DFT results

At the r2SCAN+U level, CuMg2(PO4)2 in P-1 shows a magnetisation of 0.081 T. According to r2SCAN, the 193Ir Mössbauer spectrum of Sr₈Ir₂In in C2/m has an isomer shift against Ir metal (Ir) of 2.06 mm/s. At the r2SCAN+U level, Na₃CeY₂O₆ in C2/m shows an energy above hull of 26 meV/atom and a density of 4.64 g/cm³. At the r2SCAN level, Co2CrIn in Fm-3m shows a log moment slope with log volume of 1.25 and a hydrostatic bulk modulus of 127 GPa.